Calculated properties

InAlSb2 [I-42d, #122]; HSE06; E_form: -0.3 eV per atom
WSi [P2_13, #198]; r2SCAN; E_form: -0.2 eV per atom
Nb3B2 [P4/mbm, #127]; r2SCAN; E_form: -0.7 eV per atom
ScTiB4 [P6/mmm]; r2SCAN+rVV10; E_form: -1.0 eV per atom
La3Sb3N [C2/m, #12]; r2SCAN+rVV10; E_form: -1.3 eV per atom
NaPb3O6 [R3, #146]; vdW-DF-cx; E_form: -1.1 eV per atom
Ti3SnO8 [Cmmm, #65]; r2SCAN+rVV10; E_form: -3.0 eV per atom
FeNbTe3 [P21/m]; r2SCAN; E_form: -0.4 eV per atom
NaNi2IO6 [R3, #146]; r2SCAN+U; E_form: -1.1 eV per atom
NdAg2Si2 [I4/mmm, #139]; r2SCAN; E_form: -0.5 eV per atom
Zn2Sn2Sb3As [C2]; r2SCAN+rVV10; E_form: -0.1 eV per atom
Na2CuFeO4 [P2/m, #10]; HSE06; E_form: -1.3 eV per atom